First-principles data

r2SCAN+rVV10 run on amorphous InGaZnO4, reaction Ga-O + NH3 → Ga-NH2 + H-O of one molecule with one Ga-O bond, at one 1.84 Å bond picked as typical, with the attacked Ga bonded to 4 O, and the leaving O to 2 Ga and 1 Zn at angles of 115° and 122° to the bond (remark: not checked against measurements; a learned potential made the glass; other bonds change too; the search is unsure in glasses with a metal; includes a lasting rearrangement of the glass) finished: relative energy ΔE of the reactant complex (free gas + empty glass = 0) = 1.00 eV
HISS run on aluminum in place of silicon close to where SiO2 meets the polar surfaces of the 4H polytype of SiC, 3.2 Å into the 4H-SiC from interface 1, the Si face, (0001), of 4H-SiC against SiO2, at a site bonded to 4 C, Fermi level at the VBM of 4H-SiC, against fcc Al and Si (remark: one site in one model; a charge may be bound only by the small cell; a hybrid's energy for a metal is a doubtful reference; not checked against measurements) finished: formation energy (q = 0) = 2.23 eV
rev-vdW-DF2 run on F on As's site in free-standing monolayer arsenene (buckled honeycomb) (remark: the same atoms are lower as another defect; such values missed their lab check) finished: acceptor ionization energy (0/-) = 1.46 eV, (0/-) defect level below the bottom of the conduction band = 0.10 eV, ε(0/-1) vs. vacuum = -4.03 eV
one-shot HSE06 on r2SCAN+rVV10 orbitals and geometries run on freestanding anatase-phase (I41/amd) TiO2 nanosheet with (101) faces and 6 cation layers, 2 × 1 lateral supercell, no passivation, Be_Ti ×1 and V_O ×1 per 39 Å² cell, dopants in the outermost cation plane (remark: the same calculation in r2SCAN+rVV10 missed its lab check) finished: segregation energy of Be from the film's middle, negative if favorable = -0.851 eV per Be
r2SCAN+rVV10 run on antipolar orthorhombic (Pbca) ZrO2 doped with 6.25 cat.% Sr, charge-compensated by oxygen vacancies on 3.12% of the O sites, εxx = εyy = +2% referred to the polar phase's (001) plane, this phase's own lowest-energy orientation, one SQS realization, Zr30Sr2O62 finished: cell volume normalized per cation site = 34.88 Å³, average in-plane stress (positive = tensile, negative = compressive) = 5.0 GPa
r2SCAN meta-GGA run on amorphous Ga-Zn oxide (Ga:Zn = 1:5), Ga atom (bonded to 4 O; 3.49 Å from the defect) at interstitial H (charge -1; as H on metal; nearest metals Zn at 1.6 Å, Zn at 1.7 Å, Zn at 3.1 Å, Zn at 3.5 Å and Ga at 3.5 Å) (remark: such values missed their lab check; a learned potential made the glass; usually not the lowest form at this charge; includes a lasting rearrangement of the glass) finished: ⁷¹Ga C_Q = -17.0 MHz, η (EFG) = 0.52
HSE06 hybrid DFT run on Si on Hf's site near the interface of orthorhombic Hf0.5Zr0.5O2(100) on amorphous SiO2, 6.3 Å into the orthorhombic Hf0.5Zr0.5O2 from interface 1, at a site bonded to 7 O (remark: one site in one model; shallow levels aren't counted) finished: equilibrium defect charge state for EF at the orthorhombic Hf0.5Zr0.5O2 VBM = 2 e, most stable charge state for EF at the conduction band minimum of orthorhombic Hf0.5Zr0.5O2 = -2 e
r2SCAN + harmonic transition-state theory run on vacant O site near the boundary between non-crystalline La2O3 and non-crystalline HfO2, 0.5 Å into the amorphous La2O3 from interface 1, total charge +2, reaction: among the atoms of H in the O vacancy + H on a nearby anion, a step that breaks La-O, La-O, La-O, La-O, La-H, Hf-O, Hf-H and O-H and forms La-H, La-O, La-O, La-O, La-H, La-H, O-H, Hf-O and Hf-H (remark: one path at one site in one model; a more direct path may be much lower; may include a change elsewhere in the stack; the reactants have a lower arrangement; only H's modes are counted; no tunnelling; not checked against measurements) finished: ratio of forward rate constants for H and D, kf(H)/kf(D), at 125 °C = 2.6, ratio of forward rate constants for H and D, kf(H)/kf(D), at 400 °C = 1.9